First-principles data

DFT-r2SCAN gives ScRh3O6 [C2/m] a magnetic moment of 0.0 μB/atom.
DFT-r2SCAN predicts that Fe8AlGe2Si8 [P4/mmm, no. 123] has a magnetic moment of 0.0 μB/atom.
DFT-r2SCAN predicts that BaGeO2(SO4) [Cmcm, no. 63] has a magnetic moment of 0.0 μB/atom.
r2SCAN+U gives Ba2BiFeO6 [Fm-3m] a magnetic moment of 0.0 μB/atom.
DFT-PBEsol gives Pt2CuBe [Fm-3m, no. 225] a magnetic moment of 0.0 μB/atom.
r2SCAN+U predicts that Mg2VO3 [P-3m1, no. 164] has a magnetic moment of 0.0 μB/atom.
DFT-HSE06 predicts that Rb3Cu2Cl9 [C2/c, no. 15] (remark: the magnetic order is undecided) has a magnetic moment of 0.0 μB/atom.
DFT-r2SCAN predicts that Sc2MoO6 [C2/c, no. 15] has a magnetic moment of 0.0 μB/atom.